DFT results

When tetragonal NiCdPCl [No. 119] is calculated with r²SCAN (remark: doubtful: it includes the strain energy of another functional's geometry), the formation energy from the elements is -0.10 eV atom⁻¹.
When monoclinic SbNb2VO10 [No. 6] is calculated with r²SCAN, the formation energy from the elements is -2.39 eV atom⁻¹.
When hexagonal platinum silicide (Pt2Si) [No. 194] is calculated with r²SCAN, the formation energy from the elements is -0.44 eV atom⁻¹. In the lab, Pt2Si (I4/mmm) shows a formation enthalpy of -213 kJ/mol (298 K).
We ran PET-MAD-S 1.6 (machine-learned potential) on tetragonal rubidium tin lead iodide (Rb2SnPbI6) [No. 123] and found that its formation energy from the elements is -1.19 eV atom⁻¹.
When orthorhombic LuRhCo intermetallic [No. 74] is calculated with PBEsol, the formation energy from the elements is -0.52 eV atom⁻¹.
When orthorhombic Mg6S3SeTe2 [No. 25] is calculated with MACE-MPA-0 (machine-learned potential), the formation energy from the elements is -1.19 eV atom⁻¹.
We ran r²SCAN+rVV10 on tetragonal manganese magnesium sulfide (MnMg2S3) [No. 119] (remark: doubtful: it includes the strain energy of another functional's geometry) and found that its formation energy from the elements is -1.52 eV atom⁻¹.
When rhombohedral titanium aluminum iodide (TiAlI6) [No. 146] is calculated with LDA, the formation energy from the elements is -1.25 eV atom⁻¹.